Relaxed structures from a DFT study of these cases:
- perovskite CaTiO3 with 6 Pb for Ca in 8 formula units; one quasi-random cell, stress-free
- perovskite PbTiO3; stress-free

They can include metastable forms, forms that only their symmetry keeps from distorting, and reference structures, such as a clean host or a free molecule. Many lattices were held, and may come from another functional. Learned potentials proposed many of the starting structures, and made any amorphous part.

A crystal, started in the perovskite structure (CaPb3Ti4O12), loosely relaxed in PBEsol with the lattice free:
{"group": "P4mm", "cell": {"a": 7.617, "c": 4.394}, "sites": [["Ca", "1a", 0, 0, 0.8745], ["O", "4d", 0.2355, 0.2355, 0.0386], ["O", "4e", 0, 0.2472, 0.5418], ["O", "4f", 0.2493, 0.5, 0.5339], ["Pb", "1b", 0.5, 0.5, 0.8778], ["Pb", "2c", 0, 0.5, 0.8984], ["Ti", "4d", 0.246, 0.246, 0.4368]]}

A crystal, started in the perovskite structure (CaPb3Ti4O12), relaxed in PBEsol with the lattice free:
{"group": "Pmm2", "cell": {"a": 3.804, "b": 7.625, "c": 8.74}, "sites": [["Ca", "1c", 0.5, 0, 0.5671], ["O", "1a", 0, 0, 0.218], ["O", "1a", 0, 0, 0.7434], ["O", "1b", 0, 0.5, 0.2531], ["O", "1b", 0, 0.5, 0.7167], ["O", "2g", 0, 0.2113, 0.4842], ["O", "2g", 0, 0.2625, 0.9788], ["O", "2h", 0.5, 0.2451, 0.2361], ["O", "2h", 0.5, 0.2505, 0.7262], ["Pb", "1c", 0.5, 0, 0.045], ["Pb", "1d", 0.5, 0.5, 0.058], ["Pb", "1d", 0.5, 0.5, 0.5495], ["Ti", "2g", 0, 0.2437, 0.2858], ["Ti", "2g", 0, 0.249, 0.7777]]}

A crystal, started in the perovskite structure (CaPb3Ti4O12), relaxed in r2SCAN+rVV10 with the lattice free:
{"group": "Pmm2", "cell": {"a": 3.833, "b": 7.667, "c": 8.531}, "sites": [["Ca", "1c", 0.5, 0, 0.5607], ["O", "1a", 0, 0, 0.2192], ["O", "1a", 0, 0, 0.7456], ["O", "1b", 0, 0.5, 0.2529], ["O", "1b", 0, 0.5, 0.7183], ["O", "2g", 0, 0.2131, 0.4871], ["O", "2g", 0, 0.2621, 0.9829], ["O", "2h", 0.5, 0.2447, 0.2381], ["O", "2h", 0.5, 0.2504, 0.7284], ["Pb", "1c", 0.5, 0, 0.0413], ["Pb", "1d", 0.5, 0.5, 0.0528], ["Pb", "1d", 0.5, 0.5, 0.5468], ["Ti", "2g", 0, 0.2442, 0.283], ["Ti", "2g", 0, 0.2485, 0.776]]}

A crystal, started in the perovskite structure (CaPb3Ti4O12), relaxed in LDA with the lattice free:
{"group": "Pmm2", "cell": {"a": 3.83, "b": 7.644, "c": 8.124}, "sites": [["Ca", "1c", 0.5, 0, 0.5563], ["O", "1a", 0, 0, 0.22], ["O", "1a", 0, 0, 0.7505], ["O", "1b", 0, 0.5, 0.2574], ["O", "1b", 0, 0.5, 0.7185], ["O", "2g", 0, 0.2143, 0.4938], ["O", "2g", 0, 0.2643, 0.9906], ["O", "2h", 0.5, 0.2449, 0.2412], ["O", "2h", 0.5, 0.2488, 0.7306], ["Pb", "1c", 0.5, 0, 0.0341], ["Pb", "1d", 0.5, 0.5, 0.0449], ["Pb", "1d", 0.5, 0.5, 0.5369], ["Ti", "2g", 0, 0.2447, 0.2776], ["Ti", "2g", 0, 0.2488, 0.7711]]}
